Calculated properties

r2SCAN gives an O atom (bonded to 3 Zn; 3.55 Å from the defect) at interstitial H (charge -1; as a hydroxyl; nearest metals Zn at 2.4 Å, Zn at 2.4 Å, Zn at 2.6 Å, Zn at 2.7 Å and Zn at 3.2 Å) in amorphous Ga-Zn oxide (Ga:Zn = 1:1) (remark: such values missed their lab check; a learned potential made the glass; metals trap two of the electrons; includes a lasting rearrangement of the glass) a ¹⁷O NMR quadrupolar coupling parameter C_Q of 4.84 MHz and an electric field gradient asymmetry parameter of 0.39.
r2SCAN gives an O atom (bonded to 2 In and 2 Zn; 2.91 Å from the defect) at an O vacancy holding two H (charge +2; as one H on metal and a hydroxyl; the missing O was bonded to 3 In; nearest metals In at 2.0 Å, In at 2.1 Å, In at 2.3 Å, Zn at 3.4 Å and In at 3.6 Å) in amorphous In-Zn oxide (In:Zn = 5:1) (remark: such values missed their lab check; a learned potential made the glass) a ¹⁷O NMR quadrupolar coupling parameter C_Q of 2.74 MHz and an electric field gradient asymmetry parameter of 0.80.
LAK on r²SCAN geometries predicts that an O atom (bonded to 4 Zn; 2.91 Å from the defect) at an O vacancy with one H 2.5 Å away (charge -1; as H on metal; the missing O was bonded to 2 In and 2 Zn; the metals nearest to the vacant site are In at 1.6 Å, In at 1.9 Å, In at 2.5 Å, Zn at 2.5 Å and Zn at 2.8 Å) in amorphous mixed oxide of indium, gallium and zinc in the atomic proportions 5:1:6 (remark: such values missed their lab check; a learned potential made the glass; it may ionize in a larger cell; metals trap two of the electrons, and in HSE06 such forms are almost never as stable as charge +1; includes a lasting rearrangement of the glass) has a ¹⁷O NMR quadrupolar coupling parameter C_Q of -1.22 MHz.
LAK on r²SCAN geometries predicts that an O atom (bonded to 3 Ga; 2.57 Å from the defect) at interstitial H (charge +1; as a hydroxyl; nearest metals Zn at 2.3 Å, In at 2.6 Å, Ga at 2.8 Å, Zn at 2.9 Å and Ga at 2.9 Å) in amorphous mixed oxide of indium, gallium and zinc in the atomic proportions 1:3:2 (remark: such values missed their lab check; a learned potential made the glass; includes a lasting rearrangement of the glass) has a ¹⁷O NMR quadrupolar coupling parameter C_Q of 5.16 MHz.